DFT results

ordered W₀.₅Mo₀.₅N [Pmm2], +1.5% uniaxial strain along [100], other dimensions held / DFT (PBE) / DOS within ~0.2 eV of E_F: 0.546 states/eV per atom / avg. Fermi velocity v_F: 5.219 10⁵ m/s / strain energy E_s: 4.258 meV per atom / σ (uniaxial, tension positive): 8.834 GPa
PdPtSe₂S₂ [P2₁/c] / r2SCAN meta-GGA / calculated min. direct gap: 0.896 eV
4H-SiC [P63mc], -4.5% biaxial strain in the (0001) plane / DFT (PBEsol) / lowest ω_opt(Γ) (< 0 if imaginary): 185.4 1/cm / average ε_∞: 7.126 [lab value: unstrained SiC (4H, P63mc): electronic permittivity 6.56 (in the basal plane)]
NiCo₂V₃Si₃ [P3m1], +1.6% uniaxial strain along [1-100], other dimensions held / r2SCAN meta-GGA (remark: doubtful: the cells may differ in a second way, such as a distortion that only some of them made, so their differences needn't come from the stated change) / DOS within ~0.2 eV of E_F: 0.228 states/eV per atom / spin polarization around the Fermi energy: 84.88 % / largest atomic spin magnetic moment: 0.830 Bohr magnetons / strain energy E_s: 1.875 meV per atom / σ (uniaxial, tension positive): 4.346 GPa
NiTa2 [Fm-3m] / DFT (PBEsol) / formation energy per atom: 0.36 eV atom⁻¹
ordered Sc₀.₅Al₀.₅N [P3m1], -1.2% uniaxial strain along [11-20] / HSEsol / calculated min. direct gap: 4.478 eV
ordered LiTa₀.₅Nb₀.₅O₃ [C2] / MACE-MPA-0 (machine-learned potential) / volume per atom: 12.6 Å^3/atom
Ti₂ZrBa₃O₉ [Pmm2], +2% uniaxial strain along [001] / r2SCAN+rVV10 / calculated bandgap energy: 2.57 eV
AlMnLa₂O₆ [P4/mmm] / HSEsol (remark: doubtful) / magnetic moment per atom: 0.40 Bohr magnetons per atom
SnTiO₄ [I4̄m2] / DFT (PBE) / lowest ω_opt(Γ) (< 0 if imaginary): 72.66 1/cm / average ε_∞: 5.380 / isotropically averaged refractive index n(λ → ∞): 2.320 / linear birefringence (e-ray index minus o-ray index): -0.074
ordered Sn₀.₅Ge₀.₂₅Si₀.₂₅O₂ [Pm], -1.5% biaxial strain in the (001) plane / SevenNet-0+D3(BJ) (machine-learned potential) / strain energy E_s: 4.103 meV per atom / average in-plane stress (tensile positive): -4.206 GPa
Ga₂Fe₃Mo₃C₂ [P4̄m2] / MACE-MPA-0 (machine-learned potential) / formation energy per atom: 0.02 eV atom⁻¹
SnRuSrBaO₆ [I4̄] / DFT (PBE) / lattice parameter a: 5.742 Å / lattice parameter c: 8.240 Å / crystallographic density D_x: 6.609 g cm⁻³ / mean NN distance: 2.155 Å
ordered Co₂Hf₀.₅Zr₀.₅Si₂ [Cmmm], at 5 GPa / DFT (PBE) / DOS within ~0.2 eV of E_F: 0.508 states/eV per atom
wurtzite MgS [P63mc] / PET-OMAD-S (machine-learned potential) / Hill shear modulus: 15.78 GPa / Hill Young's modulus E_H: 43.24 GPa / elastic constant C11: 78.79 GPa / elastic constant C12: 47.64 GPa / elastic constant C13: 44.48 GPa / elastic constant C33: 70.21 GPa
vanadium(IV) carbide (VC) [Fm3̄m], on the lattice of TiC / MACE-MPA-0 (machine-learned potential) (remark: without LO-TO splitting) / top zone-centre optical mode: 307 1/cm